PBEsol ΔSCF on r2SCAN+rVV10 geometries gives an F atom (bonded to Hf, and to Co of the surface; one of 2 alike) of intact adsorbed HfF4 on bare (0001)-oriented cobalt surface (areal coverage of 1.19 per square nanometer) (remark: its lab check passed, but had no case like this) a binding energy of the F 1s photoemission line (zero at the Fermi level, calibrated using one measured line) of 684.14 eV.

CCSD(T)//ωB97X-D3(BJ) gives the gas-phase dissociative ionization e⁻ + MoCp(NO) → MoCp + NO⁺ + 2 e⁻ (remark: not checked against measurements; some of this molecule's thresholds have a large triples correction; a ground state's spin is unsure) a thermochemical threshold at 0 K of 12.78 eV.

DD-PBE0 on HSE06 geometries predicts that C on N's site next to Sc on Al's site in wurtzite AlN (P63mc) (charge 0, spin 1/2, about C3v symmetry, nucleus: N with 4 Al at 1.88 to 1.90 Å, 3.16 Å from the atom with the most spin, mean of 6 alike) has a ¹⁴N Fermi contact hyperfine constant of -0.41 MHz, a ¹⁴N anisotropic hyperfine constant b (A∥ = a + 2b) of 0.11 MHz, a ¹⁴N quadrupole coupling constant e²qQ/h of -0.27 MHz and a spin-up minus spin-down electron count in the atom's Voronoi cell of 0.000 electrons.

r2SCAN with half a core hole predicts that an O atom (neighbours Ga at 1.79 Å (which has 4 O), Ga at 1.97 Å (5 O), In at 2.11 Å (6 O)) in amorphous In-Ga oxide (In:Ga = 1:2) (defect-free, quenched sample 7, 1 eV broadening, energy scale calibrated to ZnO's measured peak) (remark: such values missed their lab check; a learned potential made the glass) has an O K-edge XANES onset energy at σ = 0.25 Mb of 532.48 eV, a spectral centroid Ec of the oxygen K-edge absorption in the range 528 to 548 eV of 539.17 eV, an O K-edge XAS peak position (1st of 4 peaks) of 534.5 eV, an energy of the 2nd of 4 maxima in the oxygen K-edge X-ray absorption spectrum of 535.7 eV, a photon energy at the 3rd of 4 O K-edge absorption maxima of 541.4 eV and a X-ray absorption peak energy Ep (O K edge, 4th of 4 peaks) of 544.5 eV.

optB88-vdW//rev-vdW-DF2 gives the reaction SiHCl3* → SiCl3* + H* on Si-terminated PtSi(011) (axes b < a < c) precovered with 3.8 PF3 per nm² (1.58 nm² cell) (remark: the same calculation in rev-vdW-DF2 missed its lab check on clean surfaces' barriers; the layer has a lower arrangement that the search missed) an activation energy from the adsorbed reactant of 0.51 eV, a transition-state energy referenced to the vapor-phase reactant of -0.17 eV and a change in transition-state energy from the clean surface, with both energies relative to the gas of -0.06 eV.

DD-r2SCAN predicts that P_Si-S_C in 4H-SiC (P6_3mc, no. 186) (ground-state structure at each charge state q) (remark: the pair may not be bound; not checked against measurements) has a triple donor level (3+/2+) above Ev of 1.38 eV, a ∂(ε(+3/+2) − E_VBM)/∂P of 7 meV/GPa and a d[EC − ε(+3/+2)]/dP of -4 meV/GPa.

r2SCAN with HSE06 band edges predicts that Ca on Te's site in α-TeO2 (P41212) has a no-phonon line energy for electron trapping by the defect in charge state 0 of 2.69 eV, a reorganisation energy λ for electron capture by a centre of charge 0 of 1.50 eV, a mean phonon energy ħω for electron capture at q = 0 of 57 meV, a S (Huang–Rhys, lower bound) for e⁻ capture at q = 0 of 26.3, a classical barrier for nonradiative electron capture in the 0 charge state of 0.24 eV and a free-to-bound emission linewidth at 300 K (electron capture in charge state 0) of 0.77 eV.

DFT-HSE06 gives S_Ge-v_Ge in alpha-Ge (at the measured lattice, charge -1, spin 1/2, about Cs symmetry, nucleus: Ge with 4 Ge at 2.45 to 2.46 Å, 4.28 Å from the atom with the most spin, mean of 2 alike) (remark: probably depends on the cell's size; sensitive to the k-mesh; the isotropic part lacks core polarization) a ⁷³Ge isotropic HF parameter a of -5.02 MHz and a uniaxial part (A∥ − A_iso)/2 of the Ge-73 hyperfine tensor of -1.26 MHz.

r2SCAN molecular dynamics predicts that the recoil ejection of HfF2 from the surface of rearranged form of bare monoclinic HfO2(001), then modified (O replaced by 2 F: 2.8 per nm²) (kick along the outward normal to the group HfF2 as a whole with ligands that it shared with its neighbours, which has 4 Hf-O and 2 F-Hf bonds to the surface and whose Hf lies 1.21 Å below the highest atom, 1.06 nm² cell at 0 K, one trajectory after a recoil of 21.6 eV) has a PE gain (t = 13.4 fs) of 2.18 eV, a PE gain (t = 24.27 fs) of 4.18 eV, a PE gain (t = 38.31 fs) of 6.58 eV, a PE gain (t = 55.64 fs) of 9.03 eV, a PE gain (t = 73.23 fs) of 10.60 eV and a PE gain (t = 92.89 fs) of 11.68 eV.

PBEsol ΔSCF on r2SCAN+rVV10 geometries predicts that a Si atom (in Cl3Si; bonded to 3 Cl, and to N of the surface) of reacted SiCl4 (split into Cl3Si (on Ga and N) and Cl (on Ga)) on bare GaN(10-10) (coverage 1.01 per nm²) (remark: its lab check passed, but had no case like this; other products may be lower) has a Si 2p3/2 binding energy (referenced to the vacuum level of the adsorbate-free surface, calibrated to one measured line) of 108.07 eV.

r2SCAN+rVV10 gives the etch step (*Ge)2(*SiF)GeF → (*Ge)2GeF2 + *Si (F moving from its neighbour; once the site has reacted with 1 F2) on bare Si0.5Ge0.5(100), with buckled dimers (p(2×2)) (1.22 nm² cell) (remark: one random arrangement of the alloy) a Ge-F distance at the transition state (a bond that the reaction forms) of 1.90 Å and a silicon–fluorine separation in the transition state for the bond that breaks of 2.47 Å.

r2SCAN with a full core hole gives an O atom (neighbours Ga at 1.85 Å (which has 4 O), Zn at 1.91 Å (4 O), In at 2.11 Å (5 O)) in non-crystalline In–Ga–Zn oxide with [In]:[Ga]:[Zn] = 1:1:4 (pristine structure from quench run 5, 1 eV line broadening, absolute energy scale set by the measured peak of ZnO) (remark: such values missed their lab check; a learned potential made the glass) an O K-edge XANES onset energy at σ = 0.25 Mb of 531.92 eV, a spectral centroid Ec of the oxygen K-edge absorption in the range 528 to 548 eV of 538.76 eV, an O K-edge XAS peak position (1st of 4 peaks) of 534.0 eV, an energy of the 2nd of 4 maxima in the oxygen K-edge X-ray absorption spectrum of 537.2 eV, a photon energy at the 3rd of 4 O K-edge absorption maxima of 539.6 eV and a X-ray absorption peak energy Ep (O K edge, 4th of 4 peaks) of 544.9 eV.

RPBE//rev-vdW-DF2 gives an adsorbed I atom on the Si-terminated NbSi2(10-12) surface precovered with 11.7 O atoms/nm² (1.53 nm² surface supercell) (remark: the same calculation in rev-vdW-DF2 missed its lab check on clean surfaces; the surface itself rearranges; the layer rearranges into a higher form than its reference, and a lower one may exist; the layer has a lower arrangement that the search missed; may include a further rebuilding of the surface) an adsorption energy ΔE_ads (exothermic negative) of -1.52 eV and an E_ads − E_ads(clean surface), positive if weaker of 0.73 eV.

ωB97X-D3(BJ) predicts that the transition state of the gas-phase protolysis Pt(CH3)3Cp + CH3OH → Pt(CH3O)(CH3)3 + CpH (singlet path) has an absolute value of the imaginary frequency of 476 1/cm and a Hirshfeld partial charge summed over the first reactant's atoms of 0.19 e.

PW6B95-D3(BJ)//ωB97X-D3(BJ) gives the gas-phase reaction TaHCl4 + H2 → TaH2Cl3 + HCl (remark: the same calculation in ωB97M-V missed its lab check on transition metals' reaction enthalpies) a ΔrH(298 K) of 137.3 kJ mol⁻¹.

ωB97M(2) with measured sublimation enthalpies and rev-vdW-DF2's formation energy of the solid predicts that MoCl5(g) + 13/3 SiH3Cl(g) → MoSi2(s) + 7/3 SiCl4(g) + 13/2 H2(g) (remark: the same calculation in ωB97M-V missed its lab check) has a ΔH_rxn(298 K) of -6.54 eV.

rev-vdW-DF2 predicts that the reaction MoO2Cl2* → MoOCl2* + O* on Mo(321) precovered with 16.2 B per nm² (1.11 nm² cell) (remark: the search may have missed a lower arrangement of the layer) has a d(Mo–O) at the transition state for the bond being cleaved of 2.49 Å, a transition-state imaginary-mode wavenumber with immobile slab atoms, sign dropped of 183 1/cm, a net Bader charge on the adsorbate in the activated complex of -1.86 e and a ΔE_ZPE‡ for the forward reaction of -0.04 eV.

transition-state theory on PBEsol with r2SCAN+rVV10's prefactor gives a single Cr adatom at an A step (with a square microfacet) of Al(111) (remark: the same calculation in r2SCAN+rVV10 missed its lab check on barriers) a hopping rate per path for step descent at 25 °C of 4300 s⁻¹, a hopping rate per path for step descent at 100 °C of 250000 s⁻¹, a hopping rate per path for step descent at 250 °C of 2.5e+07 s⁻¹ and a hopping rate per path for step descent at 400 °C of 3.3e+08 s⁻¹.

DFT-r2SCAN gives an O atom (bonded to 3 In and 1 Zn; 3.15 Å from the defect) at an O vacancy with one H 2.1 Å away (charge -1; as H on metal; the missing O was bonded to 3 In; the metals nearest to the vacant site are In at 1.7 Å, In at 1.8 Å, In at 2.2 Å, In at 3.6 Å and In at 3.9 Å) in a-InZnO (In:Zn = 5:1) (remark: such values missed their lab check; a learned potential made the glass; the structure isn't a minimum in HSE06; metals trap two of the electrons, and in HSE06 such forms are almost never as stable as charge +1) a C_Q (e²qQ/h) of ¹⁷O of -0.69 MHz and a quadrupolar asymmetry parameter ηQ of 0.59.

B3LYP-D4/C-PCM predicts that the first transition state in the aqueous cleavage of the Zr-N bond of Zr(OH)3-NHZr(OH)3 (a cluster model of the oxidised surface of a nitride of Zr) by HF with H3O⁺ (3 further explicit waters, etchant at 1 mol/L, its parts already together, a path on which the metal first binds the new group; at this point: Zr-F forms) has an absolute value of the imaginary frequency of 76 1/cm and a bond angle between the attacking and departing groups of 67 degrees.

HSE06-D3(BJ)//r2SCAN+rVV10 gives the reaction H2O(g) → OH* + H* (dissociative adsorption) at facing atoms of two dimer rows (bare Si and bare Si) on clean Si(001)-2×1 (2.36 nm² cell) (remark: its k-points omit Γ, so the gap may be too wide) a calculated HOMO–LUMO gap of the thin slab before reaction (including surface states) of 0.94 eV, a slab HOMO energy vs. vacuum before reaction of -5.49 eV, an energy of the slab's lowest unoccupied state relative to the vacuum level before reaction of -4.55 eV and a calculated electronic gap of the thin slab model with its surface states in the TS structure of 0.65 eV.

optB88-vdW//rev-vdW-DF2 predicts that atomic Cl adsorbed on Si-terminated Mo3Si(110) precovered with 8.9 O per nm² (1.35 nm² cell) (remark: the same calculation in rev-vdW-DF2 missed its lab check on clean surfaces; the surface itself rearranges; the layer has a lower arrangement that the search missed) has an adsorption energy ΔE_ads (exothermic negative) of -3.66 eV.

r2SCAN+rVV10 predicts that polar orthorhombic (Pca21) Hf0.75Zr0.25O2 with Si on 3.12% of the cation sites (stress-free, one quasi-random Hf23Zr8SiO64 cell, uniform polarization reversal with the polar and spacer layers swapping roles) (remark: another path to the same state is lower) has a transition-state cell volume normalized per cation site of 35.09 Å3 and a calculated energy band gap (at the transition state) of 5.09 eV.

DFT-r2SCAN gives Ga segregant at the Ti-terminated Al(111)/TiN(111) coincidence interface (solute on an Al site 3.6 Å from the interface, one per 0.90 nm², 13:12 cell match, 16.1° rotation, TiN strain -1.7% and -1.7%) (remark: not checked against measurements; an idealized interface, with no sites tried inside the TiN) a solute binding energy relative to a substitutional site in bulk Al, negative if bound of -0.24 eV.

r2SCAN+rVV10 gives the reaction CoCp(CO)2 → Co(C5H5)(CO)* + CO (neutral ligand's displacement) on OH-terminated α-Al2O3(0001) with a bridging-OH coverage of 15.3 per nm² (surface cell area 1.37 nm²) (remark: not checked against measurements; a spin crossing wasn't calculated; a structure isn't fully relaxed; its electronic state is in doubt) an energy barrier measured from the adsorbed state of 1.83 eV, a relative energy of the transition state (zero = separated reactants) of 1.01 eV and an energy barrier of the reverse surface reaction, from adsorbed products of 0.16 eV.

HSE06 ΔSCF on r2SCAN+rVV10 geometries predicts that a C atom (in a molecule with no bond to the surface; bonded to 3 H and Hf; one of 2 alike) of intact adsorbed HfCp2Me2 on α-cristobalite SiO2(101) with 4.9 Q³ silanols/nm² (areal coverage of 0.61 per square nanometer) (remark: not checked against measurements) has a core-level C 1s binding-energy shift (relative to C bonded to 3 H and Hf in gaseous HfCp2Me2) of -0.27 eV.

r2SCAN-D4//ωB97X-D3(BJ) predicts that the dissociative ionization of SnH3(hmds) in the gas phase forming the SnH3⁺ fragment ion, neutral bis(trimethylsilyl)amido and 2 electrons (hmds: bis(trimethylsilyl)amido) (remark: not checked against measurements) has a thermochemical threshold at 0 K of 10.85 eV.

DFT-r2SCAN predicts that an O atom (neighbours Ga at 1.89 Å (which has 4 O), Zn at 2.07 Å (5 O), Zn at 2.09 Å (4 O), In at 2.20 Å (6 O)) in non-crystalline In–Ga–Zn oxide with [In]:[Ga]:[Zn] = 2:1:3 (undefected host, quenched structure no. 5) (remark: not checked against measurements; a learned potential made the glass) has an O 1s binding energy shift without final-state effects, relative to the O average in the defect-free film of -0.09 eV.

binary-encounter-Bethe (BEB) theory on Hartree-Fock orbitals with an ωB97M-V threshold gives gaseous MoCl3Br2 (name: dibromotrichloromolybdenum) (remark: not checked against measurements; its ionization threshold is unsure) a total electron-impact ionization cross section at 10 eV of 0.0412 Å².

CCSD(T)//ωB97X-D3(BJ) predicts that the gas-phase dissociative electron attachment e⁻ + AlF3(py) → AlF3⁻ + pyridine (py: pyridine) (remark: not checked against measurements) has a thermochemical threshold at 0 K of 0.92 eV.

HSE06 on r2SCAN geometries predicts that an In atom (bonded to 6 O; 2.86 Å from the defect) at interstitial H (charge -1; as a hydroxyl; nearest metals Zn at 2.6 Å, In at 2.6 Å, In at 2.9 Å, In at 2.9 Å and In at 3.0 Å) in non-crystalline In–Ga–Zn oxide with [In]:[Ga]:[Zn] = 2:1:2 (remark: such values missed their lab check, which had only other elements; a learned potential made the glass; it may ionize in a larger cell; metals trap two of the electrons, and in HSE06 such forms are almost never as stable as charge +1) has a ¹¹⁵In NQCC (C_Q) of -199 MHz.

r2SCAN + T-matrix and Boltzmann transport predicts that a vacancy on the Ga sublattice of cubic GaSb (charge state -3, free-carrier scattering neglected) (remark: this method missed its lab check on dopants that give free carriers; the defect's scattering is probably a little low; a lower structure may have been missed; this charge state may not be the stable one) has a concentration of defects at which the phonon thermal conductivity at 300 K falls by 10% of 3.1e+18 per cm³ and a concentration of defects at which the phonon thermal conductivity at 300 K falls by 50% of 4.1e+19 per cm³.